First-principles data

Ga1 In1 N2 (Pmc2₁, No. 26) was studied in DFT-r2SCAN, where its first-neighbor distance r(Ga–N) equals 1.94 angstrom and its first-neighbor distance r(In–N) equals 2.13 angstrom. Within DFT-r2SCAN, O6 Se2 Sn1 (P2₁/c, No. 14) is found to have a first-neighbor distance r(Se–O) of 1.70 angstrom and a first-neighbor distance r(Sn–O) of 2.05 angstrom. Within r²SCAN+rVV10, S1 Se1 Sn1 (Pmn2₁, No. 31) is found to have a first-neighbor distance r(Sn–S) of 2.57 angstrom and a first-neighbor distance r(Sn–Se) of 2.70 angstrom. 4H-BaRuO₃ (P6₃/mmc, No. 194) was studied in DFT-r2SCAN, where its first-neighbor distance r(Ru–O) equals 1.99 angstrom and its first-neighbor distance r(Ba–O) equals 2.87 angstrom. LiNbO3-type MgTiO3 (R3c) was studied in DFT-r2SCAN, where its first-neighbor distance r(Ti–O) equals 1.85 angstrom and its first-neighbor distance r(Mg–O) equals 2.05 angstrom. PrMnO3 (Pnma) was studied in DFT-r2SCAN, where its first-neighbor distance r(Mn–O) equals 1.98 angstrom and its first-neighbor distance r(Pr–O) equals 2.40 angstrom. Within r²SCAN+U, BaTi8O16 (P-1) is found to have a first-neighbor distance r(Ti–O) of 1.86 angstrom and a first-neighbor distance r(Ba–O) of 2.89 angstrom. Within r²SCAN+U, Fe-langasite Sr₃Fe₃NbSi₂O₁₄ is found to have a first-neighbor distance r(Si–O) of 1.60 angstrom, a first-neighbor distance r(Fe–O) of 1.87 angstrom, a first-neighbor distance r(Nb–O) of 1.99 angstrom and a first-neighbor distance r(Sr–O) of 2.50 angstrom.